PBEsol+D3(BJ) gives SrGa2 in P6/mmm (+1.5% uniaxial strain along [1-100]) a frequency of the lowest Γ-point optical mode (negative values denote imaginary frequencies) of 73.80 1/cm.
MACE-MPA-0 (machine-learned potential) gives In5N4As in R3m a frequency of the lowest Γ-point optical mode (negative values denote imaginary frequencies) of 34.19 1/cm.
MACE-MPA-0 (machine-learned potential) gives SbAlPAs in Cm a frequency of the lowest Γ-point optical mode (negative values denote imaginary frequencies) of 17.76 1/cm.
DFT (PBEsol) predicts that SrLi4Ge3 in P4/mmm has a frequency of the lowest Γ-point optical mode (negative values denote imaginary frequencies) of 82.52 1/cm.